Computed values

With r2SCAN+rVV10, we obtain for CsKSe<sub>4</sub>Tl<sub>2</sub> (space group I4) (remark: doubtful: it includes the strain energy of another functional's geometry) a total energy minus that of the I422 configuration in which 100% of pairs are unlike of -3.240 meV atom⁻¹.